Computed values

MgZr4N5 (I4/m, No. 87), neutral Va_Zr center, 30-atom supercell, referenced to the pure elements | MS0 (remark: doubtful: it includes the strain energy of another functional's geometry) | ΔE_f: 3.42 eV
Hf5ZrC2N4 (P-3m1, No. 164), neutral Va_Hf center (site 2 of 3), 36-atom supercell, referenced to the pure elements | WC (remark: doubtful: it includes the strain energy of another functional's geometry) | ΔE_f: 2.72 eV
Mg4YCu2 (R-3m, No. 166), neutral C_i center, 28-atom supercell, referenced to the pure elements | PBEsol | ΔE_f: 0.97 eV
Ta3Si5C8 (Pm, No. 6), neutral Va_Si center (site 4 of 5), 32-atom supercell, referenced to the pure elements | HSE06 (remark: doubtful: it includes the strain energy of another functional's geometry) | ΔE_f: 1.64 eV